Computed values

compound & space group & case & functional & result \\
\hline
Au4Ag5In & C2/m & (100) surface, 14.5 Å film & r²SCAN & mean density of states in a window of roughly ±0.2 eV centred on EF 0.273 states/eV per atom \\
SnNiMn & No. 194 & - & LDA & mean density of states in a window of roughly ±0.2 eV centred on EF 0.684 states/eV per atom; DOS spin polarization near EF -48.44 %; largest local spin magnetic moment μ_spin 3.695 Bohr magnetons \\
CaBe2Ge2-type Pd2SrSb2 & - & - & HSEsol & mean density of states in a window of roughly ±0.2 eV centred on EF 0.364 states/eV per atom \\
RaN2 & No. 15 & (0 1 0)-oriented surface, film 6.7 angstroms in thickness & rMS-RPBEl & mean density of states in a window of roughly ±0.2 eV centred on EF 0.651 states/eV per atom \\
Ag2Au5 & No. 15 & (0 0 1)-oriented surface, film 3.7 angstroms in thickness & rev-vdW-DF2 & mean density of states in a window of roughly ±0.2 eV centred on EF 0.362 states/eV per atom \\
SnIrSe4 & No. 12 & 2D sheet, 4-layer slab & v2-sregTM & mean density of states in a window of roughly ±0.2 eV centred on EF 0.599 states/eV per atom \\
Ti2NbGe6 & C222 & (001) surface, 6.7 Å film & vdW-DF2 & mean density of states in a window of roughly ±0.2 eV centred on EF 1.028 states/eV per atom \\
NbPtGe & Pnma & (001) surface, 7.5 Å film & TM & mean density of states in a window of roughly ±0.2 eV centred on EF 0.731 states/eV per atom \\